| formula | symmetry | theory | remark | transverse speed of sound in a polycrystal [km/s] | elastic Debye temperature [K] |
|---|---|---|---|---|---|
| W2Au10Zn3Pd | Amm2 | MACE-MPA-0 (machine-learned potential) | - | 1.218 | 160.1 |
| Cu3CdMgSi | P63mc | MACE-MPA-0 (machine-learned potential) | - | 2.682 | 363.4 |
| Sr4PSbCl2 | P2/m | DFT-PBEsol | - | 2.097 | 220.1 |
| RaBa3Te4 | Pm-3m | DFT-r2SCAN | - | 1.817 | 168.9 |
| InRbBr2 | C2/c | DFT-PBEsol | - | 0.919 | 92.37 |
| BeZn3Se3S | R3m | PET-MAD-S 1.6 (machine-learned potential) | - | 2.763 | 334.8 |
| ordered InTe0.5S0.5 | Pmn21 | DFT-PBEsol | - | 1.728 | 189.5 |
| Ba3Au3In6Si2Ge | Fmm2 | PET-OMat-S (machine-learned potential) | - | 1.795 | 200.5 |
| ordered Cd0.25Zn0.625Hg0.125S0.25Te0.75 | Amm2 | SevenNet-0 (machine-learned potential) | - | 1.528 | 165.8 |
| Cu2Au2In5Sn3 | Fmm2 | MACE-MPA-0 (machine-learned potential) | - | 1.401 | 163.4 |
| PtCaH4 | Immm | DFT-PBEsol | - | 1.764 | 269.7 |
| CuAgCs2Br5Cl | I4mm | SevenNet-l3i5 (machine-learned potential) | - | 1.190 | 123.1 |
| In4Au6PdCu5 | Fmmm | PET-OMAD-S (machine-learned potential) | - | 1.284 | 172.2 |
| Co3Fe2Ge | P-3m1 | DFT-PBEsol | - | 3.130 | 466.5 |
| ordered Ta1.5Nb1.5S4 | Pm | PET-MAD-S 1.6 (machine-learned potential) | - | 2.955 | 363.4 |
| Rh2Co3SrP2 | Cm | DFT-r2SCAN | - | 3.128 | 427.6 |
| ordered CdGeP0.5As0.5Bi | C2 | PET-OMat-S (machine-learned potential) | - | 1.632 | 175.2 |
| ordered Y2PTe0.75Se0.25 | Imm2 | PET-MAD-S 1.6 (machine-learned potential) | - | 2.805 | 313.5 |
| ordered Mg0.5Cd0.5Te0.25Se0.75 | C2 | DFT-r2SCAN | - | 1.856 | 201.9 |
| Fe4PdPtNi10 | P2/m | MACE-MPA-0 (machine-learned potential) | - | 3.127 | 456.4 |
| VAu8 | I4/mmm | DFT-PBEsol | not the ground state | 1.089 | 144.1 |
| TaSc4PN4 | Immm | MACE-MPA-0 (machine-learned potential) | - | 4.667 | 663.6 |
| HfAg2BaSe4 | I222 | DFT-PBEsol | - | 1.174 | 131.8 |
| Cs3RbPd2H4 | Amm2 | DFT-PBEsol | - | 1.038 | 118.9 |
| In2Au3PdNi3 | Cm | DFT-r2SCAN | - | 1.497 | 203.2 |
| ordered MgSn0.5Si0.5As2 | I-4 | PET-OMAD-S (machine-learned potential) | - | 2.350 | 266.4 |
| ordered TiRhAs0.75P0.25 | P-43m | PET-OMAD-S (machine-learned potential) | - | 2.814 | 371.7 |
| Co2FeAl | I4/mmm | DFT-r2SCAN | - | 4.027 | 593.0 |
| PtPd3Nb4Ge4 | Pm | DFT-r2SCAN | - | 2.550 | 339.3 |
| Mn4Co8Pb3Sb | Pm-3m | SevenNet-0 (machine-learned potential) | - | 1.676 | 234.9 |
| GaAuS2 | Cc | DFT-PBEsol | - | 1.631 | 196.1 |
| Pt8CuAg | P4/m | EAM (force field) | - | 1.886 | 259.4 |